Within PET-OMat-S (machine-learned potential), LaFe2C2 [I4/mmm] is found to have a formation energy from the elements of -0.27 eV atom⁻¹. Within rev-vdW-DF2, trigonal Nb2GeSTe [P3m1] is found to have a formation energy from the elements of -0.51 eV atom⁻¹. Ca3P2 [P63/mmc] was studied in HSE06 hybrid DFT (remark: doubtful: two programs disagree under PBEsol), where its formation energy from the elements equals -1.12 eV atom⁻¹. When Ca3P2 (phase not stated) is measured, the formation enthalpy is -120 kcal/mol (298 K). Within GGA-PBEsol, tetragonal LuCuNiGe2 [I-4m2] is found to have a formation energy from the elements of -0.58 eV atom⁻¹. Zr3NbAl2C2 [P-6m2] was studied in MACE-MPA-0 (machine-learned potential), where its formation energy from the elements equals -0.65 eV atom⁻¹. Within GGA-PBEsol, hexagonal Mo3GaC2 [P63/mmc] is found to have a formation energy from the elements of -0.10 eV atom⁻¹. Within GGA-PBEsol, rhombohedral Cs3SbF6 [R3] is found to have a formation energy from the elements of -2.62 eV atom⁻¹. Within LAK, monoclinic ordered ZnVSe1.5S1.5 [Pm] (remark: doubtful: it includes the strain energy of another functional's geometry) is found to have a formation energy from the elements of -0.81 eV atom⁻¹. Within r2SCAN meta-GGA, hexagonal HoTeH [P-6m2] (remark: not the ground state) is found to have a formation energy from the elements of -1.20 eV atom⁻¹. tetragonal CaAl2Te4 [I422] was studied in DFT-LDA (remark: doubtful: it includes the strain energy of another functional's geometry), where its formation energy from the elements equals -0.74 eV atom⁻¹. Within GGA-PBEsol, monoclinic RbAuI4O12 [C2] is found to have a formation energy from the elements of -0.59 eV atom⁻¹. Within r2SCAN meta-GGA, monoclinic Cd3AsCl3 [Pm] is found to have a formation energy from the elements of -0.91 eV atom⁻¹. Within DFT-LDA, trigonal SnMg5Se4Te2 [P3m1] (remark: doubtful: it includes the strain energy of another functional's geometry) is found to have a formation energy from the elements of -0.89 eV atom⁻¹. Within PET-OMat-S (machine-learned potential), monoclinic V2TaC2 [C2/c] is found to have a formation energy from the elements of -0.54 eV atom⁻¹. Within PBE+U, LiPd2VO4 [P4/nmm] is found to have a formation energy from the elements of -1.50 eV atom⁻¹. Within GGA-PBEsol, Au2SnBi [P-6m2] is found to have a formation energy from the elements of -0.12 eV atom⁻¹. Within optB88-vdW, SnPt3S8 [C2/m] (remark: doubtful: the reference from which the result counts may be unsound) is found to have a formation energy from the elements of -0.58 eV atom⁻¹. tetragonal Au2CuPbTe4 [I-42m] was studied in PET-MAD-S 1.6 (machine-learned potential), where its formation energy from the elements equals -0.08 eV atom⁻¹. Within r2SCAN meta-GGA, CuHg2AlSe4 [Cm] is found to have a formation energy from the elements of -0.45 eV atom⁻¹. tetragonal ZrAu5Ag2 [I4/mmm] was studied in LAK, where its formation energy from the elements equals -0.22 eV atom⁻¹. Within GGA-PBEsol, tetragonal Rb2BaPtO4 [I-4m2] (remark: doubtful: a missing or small moment may come from starting with too little spin, or none) is found to have a formation energy from the elements of -1.44 eV atom⁻¹. cubic Ba2RuZnO6 [Fm-3m] was studied in HSE06 hybrid DFT (remark: not the ground state), where its formation energy from the elements equals -1.83 eV atom⁻¹. tetragonal W2Ta3Ni [P4/mmm] was studied in PET-OMat-S (machine-learned potential), where its formation energy from the elements equals 0.09 eV atom⁻¹. Within r2SCAN meta-GGA, tetragonal Ni8Al [I4/mmm] (remark: doubtful: it includes the strain energy of another functional's geometry) is found to have a formation energy from the elements of -0.17 eV atom⁻¹.